At the optB88-vdW//r2SCAN+rVV10 level, the reaction [C5HF6O2]* + RuO4 → [C5HF6O2]O2RuO2* at a full inhibitor layer of hexafluoroacetylacetone (enol) (bound by Hhfac + NH2* → C5HO2F6* + NH3; 1.7 per nm²), less one molecule per cell, on amorphous Si3N4 with 4.3 NH2 and 4.3 NH per nm² (1.16 nm² cell) (remark: not checked against measurements; its edge-sharing tetrahedra may be unusually reactive; one patch of a glass that a learned potential made; the slab has a lower form) shows a saddle-point energy relative to the isolated reactants of -0.08 eV, an activation barrier from the adsorbed state of 0.77 eV and a reaction energy from the separated reactants to the adsorbed products of -1.15 eV.
At the r2SCAN ΔSCF on r2SCAN+rVV10 geometries level, the GaN(0001) surface with 3/4 of the topmost Ga atoms terminated by NH2 and the remaining 1/4 by NH3 (remark: its lab check passed, but had no case like this; the slab has an unscreened polarization field; its calibration, in a metal, may not carry over) shows a BE(Ga 2p3/2) relative to E_vac for interior atoms ~6 Å beneath the surface (single-line experimental calibration) of 1120.94 eV.
According to r2SCAN+rVV10, the reaction Ru(EtCp)2 → C14H17Ru* + H* (by C-H scission; Ru(EtCp)2 = bis(ethylcyclopentadienyl)ruthenium) at a full inhibitor layer of benzenethiol (bound by PhSH → C6H5S* + ½ H2; 5.4 per nm²), less one molecule per cell, on bare Cu(111) (1.48 nm² cell) (remark: an unconfirmed saddle; the inhibitors move aside, over an unknown barrier) has a C–H distance between the reacting atoms in the transition state of 1.83 Å, a H–Cu distance between the reacting atoms in the transition state of 1.96 Å and a C–Cu distance between the reacting atoms in the transition state of 2.23 Å.
According to LAK on r2SCAN geometries, an In atom (bonded to 6 O; 3.80 Å from the defect) at an O vacancy (charge 0; the missing O was bonded to 4 Zn; nearest metals Zn at 1.5 Å, Zn at 1.8 Å, Zn at 2.0 Å, Zn at 2.4 Å and Zn at 3.2 Å) in a-In-Zn-O (cation ratio In:Zn = 1:5) (remark: such values missed their lab check, which had only other elements; a learned potential made the glass) has a ¹¹⁵In quadrupolar coupling constant C_Q of -181 MHz.
According to RPBE//rev-vdW-DF2, CH2CCHC* → CHCCHC* + H* on Ru(10-15) (remark: not checked against measurements) has a reaction energy with each species adsorbed separately of 0.15 eV.
At the PBEsol (partly with r2SCAN force constants) + T-matrix and Boltzmann transport level, W replacing Al (WAl) in sapphire (Al2O3) (neutral charge state, spin moment 3 μB, defect density 1×10²⁰ cm⁻³, orientationally averaged) (remark: the same calculation in r2SCAN missed its lab check; leaves out scattering by the defect's spin or reorientation; may not be converged in the phonon mesh) shows a LTC at room temperature with the defect modelled solely by its mass difference ΔM of 26.0 W/m-K and a κL (300 K, defect IFC perturbation only) of 32.3 W/m-K.
At the r2SCAN+rVV10 level, an isolated slab with 8 metal-atom layers built from bulk ferroelectric Pca21 ZrO2 in the (110) orientation (polar c direction, ε∥ = -1.5% (biaxial), both faces bare) (remark: this method missed its lab check) shows a percent change in the distance between cation planes 1 and 2 with respect to the bulk (counting inward from each surface and averaging the two) of -15.9 %, a percent change in the distance between cation planes 2 and 3 with respect to the bulk (counting inward from each surface and averaging the two) of 7.4 %, a percent change in the distance between cation planes 3 and 4 with respect to the bulk (counting inward from each surface and averaging the two) of -4.9 % and a percent change in the distance between cation planes 4 and 5 with respect to the bulk (counting inward from each surface and averaging the two) of 3.0 %.
At the LAK on r2SCAN geometries level, an O atom (bonded to 2 In and 1 Ga; to 2 In, 1 Ga and 1 Zn without the defect; 2.55 Å from the defect) at an O vacancy (charge +2; the missing O was bonded to 2 In, 1 Ga and 1 Zn; nearest metals In at 2.1 Å, In at 2.3 Å, Ga at 2.4 Å, Zn at 2.9 Å and Ga at 3.3 Å) in amorphous mixed oxide of indium, gallium and zinc in the atomic proportions 3:1:2 (remark: such values missed their lab check; a learned potential made the glass; includes a lasting rearrangement of the glass) shows a ¹⁷O quadrupole coupling C_Q (eQV_zz/h) of -2.84 MHz.
At the optB88-vdW//rev-vdW-DF2 level, the reaction Si2H6* → SiH3SiH2* + H* on Si-terminated tetragonal MoSi2(112) precovered with 4.0 N(CH3)2 per nm² (1.24 nm² cell) (remark: the same calculation in rev-vdW-DF2 missed its lab check on clean surfaces' barriers; the barrier may be too high, as the path starts above the reactants' lowest state; the saddle is mainly another motion than the bond's breaking) shows an intrinsic activation energy of the surface step, from the adsorbed reactant of 1.10 eV, a reverse reaction barrier with respect to separately adsorbed products of 1.52 eV and a TS energy vs. gas-phase reactant of 0.64 eV.
At the PBE0-D3(BJ)/SMD//B3LYP-D4 level, the Ge–N hydrolysis step in wet etching of surface-oxidized germanium nitride by pure water (Ge(OH)3-NH2 cluster) (+3 explicit H2O, pure H2O, associative) (remark: this method missed its lab check; the change with temperature is unreliable) shows a log10(k_Eyring/s⁻¹) per bond at 80 °C in pure water of 5.8 and a log10(k_Eyring/s⁻¹) per bond at 160 °C in pure water of 5.5.
At the HSE06 on r2SCAN geometries level, an O atom (bonded to 1 In, 1 Ga and 1 Zn; 3.12 Å from the defect) at interstitial H (charge -1; as a hydroxyl; nearest metals Zn at 2.4 Å, Zn at 2.5 Å, Ga at 2.5 Å, Zn at 2.9 Å and Zn at 3.1 Å) in amorphous InGaZnO4 (cooled at 270 K/ps) (remark: such values missed their lab check; a learned potential made the glass; metals trap two of the electrons, and in HSE06 such forms are almost never as stable as charge +1; the sign means little, as η is near 1) shows a ¹⁷O quadrupole coupling C_Q (eQV_zz/h) of -5.30 MHz.
At the ωB97M-V//ωB97X-D3(BJ) level, the gas-phase addition RuOF4 + HCl → Ru(OH)ClF4 (remark: not checked against measurements; spin-contaminated) shows an enthalpic barrier at 298 K from infinitely separated reactants along the triplet reaction path of 122.7 kJ/mol.
At the hybrid DFT (HSE06) level, O vacancy with added Cl near the amorphous Al2O3/amorphous InGaZnO4 interface (at a depth of 2.0 Å in amorphous Al2O3 from interface 1) (remark: one site in one model; shallow levels aren't counted) shows a stable charge q between the valence and conduction band edges of a-InGaZnO4 of 1 e.
At the transition-state theory on r2SCAN+rVV10 level, one Kr atom in amorphous HfSiO4 network (single-cell bottleneck in a ring containing 2 hafnium, 5 silicon and 7 oxygen atoms, center-to-nearest-atom distance 2.26 Å in the pristine glass, closest approach 2.74 Å between Kr and O) (remark: not checked against measurements; a learned potential made the glass; uncertain by an order of magnitude or more; a real film may be far more permeable) shows a log10 of that cell's dilute-gas permeability in mol/(m s Pa) at 25 °C of -45.7, a log10 of that cell's dilute-gas permeability in mol/(m s Pa) at 200 °C of -34.1, a log10 of that cell's dilute-gas permeability in mol/(m s Pa) at 400 °C of -28.1 and a log10 of that cell's dilute-gas permeability in mol/(m s Pa) at 900 °C of -22.1.
According to DD-RSH-CAM, interstitial Au (Au_i) in rhombohedral GeTe has a dNN(Au–Ge) at q = +1 of 2.54 Å.
At the r2SCAN on r2SCAN+rVV10 geometries level, a C atom (in C5H9O2; bonded to 3 H and C; one of 3 alike) of reacted tBuCOOH (split into C5H9O2 (on Ti) and H (on Ti)) on bare TiN(100) (coverage 0.86 per nm²) (remark: other products may be lower; the hole is probably overscreened in this small cell; a charge-transfer final state, so the main line may lie higher) shows a Bader charge of C with the core hole (hole charge included) of -1.13 e and an increase in the adsorbate's Bader electron population with the core hole (an overestimate of the charge transfer) of 0.47.
At the DFT (r2SCAN) level, migration of the N interstitial in fcc Al (path: the lowest for long-range travel) shows an Em of 1.05 eV.
According to transition-state theory on r2SCAN+rVV10, the reaction NH2* → NH* + H* (decomposition of an adsorbed fragment; the group's H moves to a surface C atom that is bonded to its site) at two bonded surface atoms (Si-NH2 and bare C) on otherwise hydrogen-covered 4H-SiC(11-20) (A = 1.07 nm² per surface cell) (remark: this method missed its lab check on barriers) has a log10(k/s⁻¹) at 1100 °C of 5.1, a log10(k/s⁻¹) at 1350 °C of 6.3 and a log10(k/s⁻¹) at 1600 °C of 7.1.
According to r2SCAN + Boltzmann transport with a constant relaxation time, β-MgAgSb [P4/nmm] (r2SCAN structure) (remark: this method missed its lab check on Hall coefficients for a constant mean free path) has a low-field ordinary Hall constant at 295 K for a field applied along the a direction (positive if hole-like) of 16.0 ×10⁻¹⁰ m³/C, a low-field ordinary Hall coefficient RH at 295 K for B ∥ c of 4.11 ×10⁻¹⁰ m³/C and an orientation-averaged normal Hall coefficient at 295 K (low field, negative for n-type conduction) of 12.0 ×10⁻¹⁰ m³/C.
According to DD-PBE0 + transition-state theory with r2SCAN prefactors, hydrogen interstitial (H_i) in a-In-Ga-Zn-O with In:Ga:Zn = 4:1:1 (averaged across sites) (remark: a learned potential made the glass; not checked against measurements; in r2SCAN it would probably ionise first at some sites) has a common logarithm of the jump frequency in s⁻¹ for the lowest-barrier H migration step among metal cations, charge state -1, at 100 °C of 1.4, a common logarithm of the jump frequency in s⁻¹ for the lowest-barrier H migration step among metal cations, charge state -1, at 250 °C of 4.7 and a common logarithm of the jump frequency in s⁻¹ for the lowest-barrier H migration step among metal cations, charge state -1, at 400 °C of 6.6.
According to DFT (PBEsol), wurtzite AlN with Mg on 16.7% of the cation sites and Si on 16.7% of the cation sites (stress-free, one quasi-random Al32Mg8Si8N48 cell, uniform polarization reversal through the layered hexagonal structure) (remark: the same calculation in r2SCAN+rVV10 missed its lab check; real films switch at far lower fields) has an intrinsic coercive field for forward switching, from the steepest slope of the energy path of 28.6 MV/cm and an Ec (intrinsic, max. path slope, backward) of 29.0 MV/cm.
According to B2GP-PLYP-D3(BJ)//ωB97X-D3(BJ), gaseous SiCl2(OiPr) (name: dichloro(isopropoxo)silicon) (remark: not checked against measurements) has a vertical ionisation energy (VIE) of 8.37 eV, an adiabatic IE of 7.00 eV, a vertical electron affinity of 1.25 eV, an adiabatic electron affinity of 2.50 eV and an anion VDE of 3.45 eV.
At the LAK + Boltzmann transport with a constant mean free path level, hexagonal SrAlSi [P-6m2] (crystal structure from r2SCAN) (remark: not checked against measurements) shows a transverse ordinary magnetoresistance Δρ/ρ0 (three-axis mean, B × mean free path = 100 T·nm) of 0.47 %, a transverse ordinary magnetoresistance Δρ/ρ0 (three-axis mean, B × mean free path = 1000 T·nm) of 24 %, an ordinary (orbital) longitudinal magnetoresistance averaged over three axes at a field–mean-free-path product of 100 T nm of 0.22 % and an ordinary (orbital) longitudinal magnetoresistance averaged over three axes at a field–mean-free-path product of 1000 T nm of 12 %.
At the transition-state theory on HSE06-D3(BJ)//r2SCAN+rVV10 level, the reaction pyrrole → NC4H4* + H* (by N-H scission, opening one of the surface's Si-O bonds) on model SiOCH: methylated a-SiO2, 2.8 Si-CH3 nm⁻², 1.4 OH nm⁻² (supercell area 1.45 nm², p_gas = 10 Pa) (remark: r2SCAN+rVV10 missed its lab check on sticking probabilities; one patch of a glass that a learned potential made; the slab may have a lower form; with estimated vibrations) shows a log10 of the rate constant from the adsorbed state in s⁻¹ at 250 °C of -8.0.
According to r2SCAN molecular dynamics, a lattice Mo atom given an initial recoil energy in MoS2 (2H polytype, bonded to 6 S, 150-atom cell at 0 K, at r2SCAN+rVV10's lattice, kicked about 3° off the line of one of its bonds, towards that neighbour, 3° from pointing at a bonded neighbour, 130° from the c axis, on a line that passes 0.1 Å from the S atom 2.4 Å ahead) (remark: not checked against measurements; from the kinematics of one head-on collision with a free atom) has a minimum xenon ion kinetic energy to reach the recoil threshold for any stable defect of 16.8 eV and a minimum electron kinetic energy to reach the recoil threshold for any residual lattice damage of 486 keV.
According to rev-vdW-DF2, the reaction Sc(MeCp)3* → Sc(MeCp)2* + (MeCp)* on Al/Sc-terminated Al3Sc(111) (remark: this method puts whole depositions too far uphill) has a reaction energy with each species adsorbed separately of -0.78 eV.
According to r2SCAN+rVV10//rev-vdW-DF2, HCHO* → CH2* + O* on Al/Co-terminated CoAl(110) (remark: not checked against measurements; the slab's lower magnetic state isn't used) has a reaction energy with each species adsorbed separately of -0.65 eV.
At the HISS level, an O vacancy near the interface of amorphous SiO2 on amorphous InGaZnO4 (0.3 Å into the amorphous SiO2 from interface 1, total charge 0, reaction: the O vacancy + H2 → 2 H on its cations) (remark: one path at one site in one model; may include a change elsewhere in the stack; not checked against measurements) shows a forward barrier height of 1.32 eV, an energy of the transition state relative to the final state of 2.59 eV and a reaction energy of -1.27 eV.
At the DFT (r2SCAN) level, interstitial H (H_i) in diamond cubic Si (q = -1) shows a minimum principal value of the onsite force-constant tensor Φii of the hydrogen atom of 1.9 eV/Å², a H self-force constant in the principal direction of intermediate stiffness of 1.9 eV/Å² and a H self-force constant along the stiffest principal axis of 4.1 eV/Å².
According to DFT (PBEsol), Zn-V co-doped h-BN-like AlN (33.3% Zn, 16.7% V of cation sites), constrained to be planar (fully relaxed Al24Zn16V8N48 supercell, one special quasi-random structure) (remark: not checked against measurements) has a total energy relative to the wurtzite structure of 151.5 meV per formula unit.
At the HSE06 on r2SCAN geometries level, Ti-substituted β-Ga2O3 (C2/m, Ti on Ga sites, Ti/(Ti+Ga) = 4.17 at.%, 1.6×10²¹ cm⁻³) (neutral dopants periodically arranged on Cs sites with 6-fold oxygen coordination, undoped lattice constants from r2SCAN, SOC omitted) (remark: not checked against measurements) shows a mean energy of the second-lowest minority-spin Ti d level in the conduction band (above the valence band edge) of 7.58 eV, a bottom of the second-lowest minority-spin Ti d level in the conduction band (above the valence band edge) of 7.54 eV, a top of the second-lowest minority-spin Ti d level in the conduction band (above the valence band edge) of 7.61 eV, a filling of the second-lowest minority-spin Ti d level in the conduction band of 0.0 % and a share on Ti of the second-lowest minority-spin Ti d level in the conduction band of 58 %.
According to transition-state theory on optB88-vdW//r2SCAN+rVV10, bis(tert-butylimido)bis(dimethylamido)molybdenum adsorbed on a full inhibitor layer of trimethoxy(propyl)silane (bound by Si(nPr)(OMe)3 → SiC5H13O2* + CH2O* + ½ H2; 2.0 per nm²) on bare W(110) slab (supercell area 1.48 nm², p_gas = 10 Pa) (remark: not checked against measurements; with estimated vibrations) has a base-10 logarithm of the equilibrium fractional coverage of the intact adsorbate at 250 °C, without reactions of -5.4.